CaAg$_{2}$SiS$_{4}$ in I222 / r²SCAN (remark: signs depend on the cell's orientation) / frequency-doubling coefficient d$_{14}$ -2.36 pm/V
AgGaSeS in Cc / r²SCAN (remark: signs depend on the cell's orientation) / frequency-doubling coefficient d$_{31}$ -27.6 pm/V / frequency-doubling coefficient d$_{32}$ 25.1 pm/V / frequency-doubling coefficient d$_{13}$ -8.72 pm/V / frequency-doubling coefficient d$_{12}$ -2.81 pm/V / frequency-doubling coefficient d$_{11}$ 2.60 pm/V / frequency-doubling coefficient d$_{33}$ -0.66 pm/V
ZnSO4 in F-43m / r²SCAN (remark: signs depend on the cell's orientation) / frequency-doubling coefficient d$_{14}$ -0.05 pm/V
SrS$_{2}$O$_{6}$ in R3 / r²SCAN (remark: signs depend on the cell's orientation) / frequency-doubling coefficient d$_{22}$ 0.90 pm/V / frequency-doubling coefficient d$_{33}$ 0.29 pm/V / frequency-doubling coefficient d$_{11}$ 0.04 pm/V / frequency-doubling coefficient d$_{31}$ -0.01 pm/V